1. SnNaP in Cmc21, No. 36, Si_P, at a (10-10) biaxial strain of +1% (ordered structure's axes), site fraction 1/8: DFT-PBE (remark: doubtful) total magnetic moment per cell 0.237 μB, maximum atom-resolved spin moment 0.028 μB
2. TiSr2O4 in Immm, No. 71, neutral V_O (site 3 of 3), biaxial ε_∥ = -0.75% on (100), 35 atoms/cell: PBEsol+U total magnetic moment per cell 2 μB, maximum atom-resolved spin moment 0.432 μB
3. orthorhombic ZnSiN2, Al_Si, substituted fraction x = 1/8: DFT-PBE (remark: doubtful: the moment doesn't fit the electron count, so bands are partly filled on this k-mesh) total magnetic moment per cell 0.856 μB, maximum atom-resolved spin moment 0.063 μB
4. ordered GaSe0.5S0.5 in P63mc, No. 186, Cl_S, -1.5% equibiaxial strain parallel to (0001), Cl doping level 12.5%: optB88-vdW (remark: doubtful: the moment doesn't fit the electron count, so bands are partly filled on this k-mesh) total magnetic moment per cell 0.778 μB, maximum atom-resolved spin moment 0.058 μB
5. VNa3O4 in I-42m, No. 121, Sn_V, substituted fraction x = 1/4: r2SCAN+D3(BJ)-ATM total magnetic moment per cell 0.981 μB, maximum atom-resolved spin moment 0.200 μB
6. rock-salt SrS in Fm-3m, No. 225, I_S, substituted fraction x = 1/16: DFT-PBE (remark: doubtful: the moment doesn't fit the electron count, so bands are partly filled on this k-mesh) total magnetic moment per cell 0.652 μB, maximum atom-resolved spin moment 0.035 μB
7. ZnKAs in P63/mmc, No. 194, neutral V_As, 24-atom simulation cell: DFT-PBEsol (remark: doubtful) total magnetic moment per cell 0.444 μB, maximum atom-resolved spin moment 0.024 μB
8. montroydite (HgO), N_O, substituted fraction x = 1/16: PBE+D3(BJ) total magnetic moment per cell 1 μB
9. SnSiO4 in Cmmm, Bi substituting for Sn, under +1% of biaxial strain in the (001) plane ({001} on the underlying tetragonal axes), 1 in 4: DFT-PBE (remark: doubtful) total magnetic moment per cell 0.218 μB, maximum atom-resolved spin moment 0.051 μB
10. willemite-II Si3N4, In_Si, x_In = 8.33%: DFT-PBE total magnetic moment per cell 1 μB, maximum atom-resolved spin moment 0.129 μB
11. ordered Sn0.5Ge1.5SiN4 in Pm, No. 6, neutral V_N (site 8 of 8), 28-atom simulation cell: DFT-PBE (remark: doubtful) total magnetic moment per cell 0.458 μB, maximum atom-resolved spin moment 0.041 μB
12. NiMg3F8 in P2/m, No. 10, O_F (site 2 of 4), x_O = 6.25%: revPBE total magnetic moment per cell 5 μB, maximum atom-resolved spin moment 1.727 μB
13. GeSi2N4 in Pm, No. 6, neutral V_Ge (site 2 of 2), 28-atom simulation cell: RPBE total magnetic moment per cell 4 μB, maximum atom-resolved spin moment 0.859 μB
14. WTe2, neutral V_W in a sheet, 36-atom simulation cell: DFT (LDA) (remark: doubtful) total magnetic moment per cell 2 μB
15. ordered In0.25Ga0.25Al0.5N in Cm, No. 8, Mg_Al (site 1 of 2), x_Mg = 25%: revTPSS total magnetic moment per cell 0.965 μB, maximum atom-resolved spin moment 0.267 μB
16. defect chalcopyrite Ga2CdTe4, neutral Te_Ga (site 2 of 2), 35-atom simulation cell: DFT-PBE total magnetic moment per cell 1 μB, maximum atom-resolved spin moment 0.166 μB
17. ordered Sn0.125Ge0.125Si0.75 in R3m, No. 160, neutral V_Sn, 32-atom simulation cell: AM05 (remark: doubtful) total magnetic moment per cell 0.500 μB, maximum atom-resolved spin moment 0.045 μB
18. Na2MoO4 in I41/amd, N substituting for O, 1 in 16: DFT-r2SCAN total magnetic moment per cell 1 μB
19. K2GeAs2 in C2/c, No. 15, Se_As, substituted fraction x = 1/12: DFT-PBEsol total magnetic moment per cell 0.920 μB, maximum atom-resolved spin moment 0.155 μB
20. GaSb-I, Cd_Ga, x_Cd = 12.5%: DFT-HSE06 (remark: doubtful) total magnetic moment per cell 0.250 μB, maximum atom-resolved spin moment 0.028 μB
21. MgHgIn4S8 in F-43m, Au substituting for Hg, 1 in 4: DFT-r2SCAN total magnetic moment per cell 1 μB, maximum atom-resolved spin moment 0.193 μB
22. NiO in R-3m, No. 166, Fe_Ni, (0001)-oriented, in-plane biaxial strain of -3%, 1 of 14 sites doped: DFT-PBE (remark: doubtful: the moment doesn't fit the electron count, so bands are partly filled on this k-mesh) total magnetic moment per cell 2.298 μB, maximum atom-resolved spin moment 3.461 μB
23. In2GaAl2P5 in Cm, Pb substituting for In (site 2 of 2), 1 in 6: DFT-r2SCAN (remark: doubtful) total magnetic moment per cell 1 μB
24. Ge2Sn3SiN8 in Pm, C substituting for N (site 3 of 8), 12.5% C: DFT (LDA) total magnetic moment per cell 1 μB, maximum atom-resolved spin moment 0.716 μB